Simulation summary

Within r2SCAN meta-GGA, H_i[0] in tetragonal RhNiCu6 (No. 123) (32 atoms/cell) is found to have an electronic DOS in a window of about ±0.4 eV centered on the Fermi energy of 0.691 states/eV per atom. Au_Ir in tetragonal Ti2IrSi2 (No. 127) (1 out of 8) was studied in HISS, where its electronic DOS in a window of about ±0.4 eV centered on the Fermi energy equals 0.247 states/eV per atom. V_Al[0] (next to 5 Al and 7 Ti) in monoclinic Ti4NbAl5 (No. 8) (30 atoms/cell) was studied in DFT (PBEsol), where its electronic DOS in a window of about ±0.4 eV centered on the Fermi energy equals 0.861 states/eV per atom. W_Mo in cubic ScHfMo4 (No. 216) (1 out of 16) was studied in HSE06 hybrid DFT, where its electronic DOS in a window of about ±0.4 eV centered on the Fermi energy equals 0.666 states/eV per atom. Within DFT-LDA, In_Si (site 3 of 3) in tetragonal NbSi7C8 (No. 115) (1 out of 14) is found to have an electronic DOS in a window of about ±0.4 eV centered on the Fermi energy of 0.206 states/eV per atom. Within r2SCAN meta-GGA, hexagonal Nb2Mn3Al (No. 194) is found to have an electronic DOS in a window of about ±0.4 eV centered on the Fermi energy of 0.961 states/eV per atom, a spin polarization near EF of -6.65 %, a Hill shear modulus of 73.42 GPa, a Young's modulus (Voigt–Reuss–Hill average) of 180.6 GPa, an elastic modulus C11 of 216.0 GPa and an elastic modulus C12 of 15.07 GPa. trigonal BaSi2 was studied in r2SCAN meta-GGA, where its electronic DOS in a window of about ±0.4 eV centered on the Fermi energy equals 0.282 states/eV per atom. Ir_V[0] (site 1 of 3) in tetragonal V7Ir (No. 139) (32 atoms/cell) was studied in DFT (PBEsol), where its electronic DOS in a window of about ±0.4 eV centered on the Fermi energy equals 0.820 states/eV per atom.